| Compound | Symmetry | Method | Absorption of a small sphere in water (400 to 700 nm) [μm²/μm³] | Absorption of a small sphere in water (700 to 1350 nm) [μm²/μm³] |
|---|---|---|---|---|
| LaAuSi | P63/mmc | r2SCAN meta-GGA | 17 | 6.2 |
| hexagonal Au3 Ca1 Pt2 | P6/mmm | r2SCAN meta-GGA | 20 | 5.8 |
| hexagonal Rh1 Sn1 Zr1 | P-62c | r2SCAN meta-GGA | 10 | 3.3 |
| monoclinic Au3 Zn7 | C2/m | r2SCAN meta-GGA | 11 | 1.8 |